DFT results

When cubic Li$_3$SeH (Pm$\bar{3}$m) is calculated with DFT-PBEsol, the computed minimum direct band gap is 4.013 eV.

When tetragonal CoZrAs (P4/nmm) is calculated with DFT (LDA) (remark: doubtful: it includes the strain energy of another functional's geometry), the enthalpy of formation is -0.27 eV per atom.

When trigonal ZnCdSr$_2$O$_2$Se$_2$ (P3m1) (at the lattice parameters of Sr$_2$CdZnO$_2$S$_2$) is calculated with vdW-DF-cx, the hole eff. mass (directional harmonic avg.) is 0.428 mₑ.

When triclinic UBa$_2$Na$_2$O$_2$S$_4$ (P$\bar{1}$) (ε$_{biax}$ = +1.5% in the (001) plane) is calculated with DFT-HSE06, the computed energy gap is 2.62 eV.